{"formula": "thermal Ni(iPr-dad)2/H2O2 ALD process for Ni on Ni(111)", "case": "doses: 10 Pa for 2 s then 100 Pa for 10 s, with 5 s purges, iPr-dad: 1,4-diisopropyl-1,4-diazabutadiene", "xc": "a mean-field microkinetic model on rev-vdW-DF2 (worse than guessing on published processes)", "remark": "this model missed its lab check; may miss an oxide, with no Hubbard U; the model has no sink for the precursor's carbon, so any that stays limits growth; rests on which adsorbates are assumed to crowd each other; the precursor may go on decomposing, so the real window may end far lower; the film may be impure", "bottom of the ALD process temperature window, scan of 50–400 °C [°C]": 325}
{"formula": "thermal ALD of RhSi on Si-terminated MnP-type RhSi(011) (b < a < c) using [RhCl(CO)2]2 followed by Si2H6", "case": "doses: 10 Pa for 2 s then 100 Pa for 10 s, with 5 s purges", "xc": "a mean-field microkinetic model on RPBE//rev-vdW-DF2 (worse than guessing on published processes)", "remark": "this model missed its lab check; growth from the precursor alone may be false; the model has no sink for the precursor's carbon, so any that stays limits growth; some by-products' volatility is assumed; saturation is unsure, as dense layers rebuild the surface; a dose's limit may be the assumed depth at some temperatures", "bottom of the ALD process temperature window, scan of 50–400 °C [°C]": 100}
{"formula": "Ru thermal ALD on the Ru(10-11) surface with sequential Ru(DMPD)2, O3 and H2 pulses", "case": "doses: 10 Pa for 2 s then 100 Pa for 10 s then 100 Pa for 10 s, with 5 s purges, dmpd: 2,4-dimethylpentadienyl", "xc": "a mean-field microkinetic model on optB88-vdW//rev-vdW-DF2 (worse than guessing on published processes)", "remark": "this model missed its lab check; the model has no sink for the precursor's carbon, so any that stays limits growth; saturation is unsure, as dense layers rebuild the surface", "bottom of the ALD process temperature window, scan of 50–400 °C [°C]": 75}